formula	case	functional	remark	result
the reaction SiF3CH3* → SiF2CH3* + F* on W(110)	-	optB88-vdW//rev-vdW-DF2	not checked against measurements	reaction energy with each species adsorbed separately -0.55 eV
monolayer GaSe-type AlTe on a polar monolayer of α-In2Se3	1×1 on 1×1 cells, the polar layer strained to fit, the polar layer's dipole towards GaSe-type AlTe, which lies on its fourfold side	rev-vdW-DF2 with spin-orbit coupling	not checked against measurements	conduction band offset (GaSe-type AlTe's edge minus the polar layer's) 0.595 eV; conduction band edge of GaSe-type AlTe relative to the vacuum below the polar layer -4.988 eV
HI* + * → H* + I* on Al/Ni-terminated NiAl(110), with * a surface site	-	RPBE//rev-vdW-DF2	no saddle, as the path falls straight to the products	top of the proposed energy profile, referenced to the adsorbed reactant 0.03 eV; apparent activation energy along the proposed path, relative to the reactant in the gas phase 0.07 eV
a single W adatom on Ta(110) with In in a quarter of its top layer	-	RPBE	the same calculation in r2SCAN+rVV10 missed its lab check on metal adatoms; the added element's arrangement is assumed	adatom binding energy relative to the free atom (negative = bound) -5.494 eV
amorphous HfO2 with 6.7 OH/nm²	reaction O-H* + Hf(MeCp)2Me2 → O-Hf(MeCp)Me2* + MeCpH (Hf(MeCp)2Me2 = dimethylbis(methylcyclopentadienyl)hafnium) at a full inhibitor layer of acetic acid (bound by AcOH + OH* → C2H3O2* + H2O; 6.7 per nm²), less one molecule per cell,, surface cell area 1.19 nm²	rev-vdW-DF2//r²SCAN+rVV10	not checked against measurements; a higher saddle may lie on the way; a surface atom is drawn up, over an unknown barrier; from a constrained structure, not a true saddle; one patch of a glass that a learned potential made; the true top may be higher	energy of the transition state with respect to the separated reactants 1.73 eV; activation barrier relative to the adsorbed state 2.42 eV; shift of the transition-state energy by the inhibitor, inhibited less uninhibited surface, each at its best site 1.60 eV
first intermediate in the aqueous cleavage of the Si-Si bond of Si(SiH3)(SnH3)(OH)-SiH3 (a cluster model of SiGeSn) by F⁻	3 further explicit waters, etchant at 1 mol/L, associative path; at this point: adduct	B3LYP-D4/C-PCM	-	Si–Si distance to the leaving group 2.341 Å; Si-F bond length (entering group) 1.780 Å; angle between the newly bound group and the leaving group at the reaction center 96 °
amorphous SiO2 with 4.1 OH/nm²	reaction tBuCOOH → O2CtBu* + H* (by O-H scission, opening one of the surface's Si-O bonds; tBuCOOH = pivalic acid), 1.45 nm² slab cell, gas phase at 10 Pa	transition-state theory on rev-vdW-DF2//r²SCAN+rVV10	this method missed its lab check on sticking probabilities; one patch of a glass that a learned potential made; the slab has a lower form; with estimated vibrations	log10(k/s⁻¹) from the adsorbed state at 250 °C -1.5
C15 Pt2Y	r2SCAN-relaxed structure	HSE06	-	average Fermi velocity 5.67 ×10⁵ m/s